At the rev-vdW-DF2 level, SnPtS4 (space group P3m1) (2 + 2 superlattice) shows a mean lattice thermal conductivity at 300 K of 29.88 W/(m K), a lattice thermal conductivity across the c axis at 300 K of 44.35 W/(m K), a lattice thermal conductivity along the c axis at 300 K of 0.932 W/(m K) and a mean lattice thermal conductivity at 300 K with a single isotope of each element of 30.87 W/(m K).

At the GGA-PBEsol level, ordered Cd0.75Hg0.25Te (space group R3m) (remark: doubtful) shows a mean lattice thermal conductivity at 300 K of 2.253 W/(m K), a lattice thermal conductivity along the c axis at 300 K of 1.787 W/(m K) and a mean lattice thermal conductivity at 300 K with a single isotope of each element of 2.277 W/(m K).